Computed values

amorphous HfO2 with 6.7×10¹⁴ OH/cm², reaction O-H* + HfCl4 → O-HfCl3* + HCl at a full inhibitor layer of phenylphosphonic acid (bound by PhPO3H2 + OH* → PC6H5O3* + H* + H2O; 3.3 per nm²), 1.19 nm² cell, gas at 10 Pa | transition-state theory on rev-vdW-DF2//r2SCAN+rVV10 (remark: not checked against measurements; an unconfirmed saddle; one patch of a glass that a learned potential made; with estimated vibrations) | log10 of the net rate per site in s⁻¹, ignoring competing reactions (150 °C): -4.0 | log10 of the net rate per site in s⁻¹, ignoring competing reactions (250 °C): -3.6 | log10 of the net rate per site in s⁻¹, ignoring competing reactions (350 °C): -3.3